Compound	System	Theory	E(ε) − E(0) [meV/atom]	avg. in-plane σ_2D (tension > 0) [N/m]
GeSe	sheet, -0.8% biaxial strain in its plane	MS2	1.233	-0.491